Calculated properties

[r2SCAN+rVV10] Ni4IrCa2Sb3 (C222), substitutional Fe impurity at the Ni site (site 3 of 3), substituted fraction x = 1/12: ΔE_sub = 0.30 eV
[rev-vdW-DF2] ZnRh4Hf2Sc (R-3m), substitutional Al impurity at the Zn site, substituted fraction x = 1/4 (remark: doubtful: it includes the strain energy of another functional's geometry): ΔE_sub = -0.54 eV
[N12] SnGeBi4Te8, substitutional Zr impurity at the Bi site (site 2 of 2) in a sheet, substituted fraction x = 1/8: ΔE_sub = -0.90 eV
[PBEsol] Ca4Sr4Ba5 (P-1), substitutional La impurity at the Sr site, substituted fraction x = 1/8: ΔE_sub = 0.55 eV
[PBEsol] In2Pd (C2/m), substitutional Sn impurity at the In site (11-fold site), substituted fraction x = 1/24: ΔE_sub = -0.12 eV
[optB88-vdW] face-centered cubic rhodium metal, Mg on a lattice site, substituted fraction x = 1/27 (remark: doubtful: it includes the strain energy of another functional's geometry): ΔE_sub = -0.80 eV
[HSE06] Sn3Cu10 (P6_3/m), substitutional Li impurity at the Cu site (site 1 of 4), substituted fraction x = 1/20: ΔE_sub = -0.74 eV
[PBEsol] PtSn3S3Se5 (P3m1), substitutional Bi impurity at the Pt site, substituted fraction x = 1/4 (remark: doubtful: it includes the strain energy of another functional's geometry): ΔE_sub = 0.94 eV
[r2SCAN+rVV10] SrCu2O2 (I41/amd), P substituting for O, 1 in 20 (remark: doubtful: it includes the strain energy of another functional's geometry): ΔE_sub = 3.96 eV
[HSE06] wolframite-type MgWO4 (P2/c), Lu substituting for W, 1 in 8 (remark: doubtful: two programs disagree under PBEsol): ΔE_sub = 4.38 eV
[PBEsol] Ca2AlGeP (P-1), In substituting for Al, 1 in 6: ΔE_sub = 0.56 eV
[r²SCAN] AlB2-type tantalum diboride (P6/mmm), substitutional vanadium impurity at the Ta site, substituted fraction x = 1/8: ΔE_sub = -0.24 eV
[PBEsol] chalcopyrite CdGeP2 (I-42d), Cu substituting for Ge, 1 in 10: ΔE_sub = 1.79 eV
[OFR2] rock-salt InP (Fm-3m), Mg substituting for In, 1 in 16 (remark: doubtful: it includes the strain energy of another functional's geometry): ΔE_sub = -0.47 eV
[mBEEF] 1T-niobium disulphide, substitutional vanadium impurity at the Nb site, substituted fraction x = 1/9 (remark: doubtful: it includes the strain energy of another functional's geometry): ΔE_sub = -0.14 eV
[r²SCAN] Pd6PtCr (P4/mmm), substitutional Ga impurity at the Pt site, substituted fraction x = 1/4: ΔE_sub = -1.71 eV
[AM05] PdSn5 (Fmmm), Bi substituting for Sn (site 1 of 3), 1 in 20 (remark: doubtful: it includes the strain energy of another functional's geometry): ΔE_sub = 0.05 eV
[r²SCAN] CrCo2Ga (Fm-3m), Fe substituting for Cr, 1 in 8: ΔE_sub = -0.67 eV
[r²SCAN] Au2RhSc (I4/mmm), substitutional Zr impurity at the Sc site, substituted fraction x = 1/9: ΔE_sub = -0.07 eV
[rev-vdW-DF2] Hf3SnS4Se4 (P3m1), Sb substituting for S (site 2 of 4), 1 in 12: ΔE_sub = 3.13 eV
[PBEsol] SnCdGeO4 (Pmc2_1), substitutional Al impurity at the Ge site, substituted fraction x = 1/4: ΔE_sub = -3.02 eV
[r²SCAN] SnFBr (P2_1/m), substitutional Cl impurity at the F site, substituted fraction x = 1/12 (remark: doubtful: it includes the strain energy of another functional's geometry): ΔE_sub = 2.24 eV
[HSE06] Ta2Co (I4/mcm), Bi substituting for Ta, 1 in 16: ΔE_sub = 1.52 eV
[PET-MAD-S 1.6 (machine-learned potential)] Sc3N2 (P-3m1), P substituting for N, 1 in 14: ΔE_sub = 2.63 eV